[hybrid DFT (HSE06)] tetragonal Rh2AgZn3 (P4/mmm): lowest zone-center optical phonon frequency (negative if imaginary) = 92.15 cm^-1
[AM05] tetragonal Ca5Au2O8 (I4/mmm): effective mass of electrons = 0.55 m₀
[hybrid DFT (HSE06)] orthorhombic Nb2Ta2CN2 (Imm2): near-Fermi-level density of states (DOS, window half-width ≈ 0.2 eV) = 0.353 states/eV per atom
[PBEsol+SOC] rhombohedral ordered ScTe0.5Se0.5 (R3m) (remark: doubtful: it includes the strain energy of another functional's geometry): relative energy E_rel (reference: P63/mmc structure) = 35.36 meV/atom